Calculated properties

InGaZnO₄ in the amorphous state, O vacancy holding two H (charge +1; as two H on metals; the missing O was bonded to 1 Ga and 2 Zn; nearest metals Zn at 1.7 Å, Zn at 2.6 Å, Ga at 3.5 Å, Zn at 3.5 Å and Zn at 3.5 Å) | LAK on r2SCAN geometries (remark: not checked against measurements; a learned potential made the glass; this form is never the stable one in HSE06) | standard deviation of the whole ESR pattern from In, Ga and H hyperfine splittings 15.5 mT | standard deviation of the whole ESR pattern from In, Ga and H hyperfine splittings (without the nucleus that adds most) 8.7 mT | participation ratio of the spin (as a share of a cell of about 170 atoms) 0.038